Ga vacancy with added 2 H near the interface of amorphous SiO2 on amorphous InGaZnO4 (model 2), 2.4 Å into the amorphous InGaZnO4 from interface 1 | HISS (remark: one site in one model; shallow levels aren't counted; the defect moves or rebonds away from this site; includes a wider rearrangement of the stack) | stable charge with the Fermi level at the VBM of amorphous InGaZnO4 3 e | stable charge with the Fermi level at the CBM of amorphous InGaZnO4 -1 e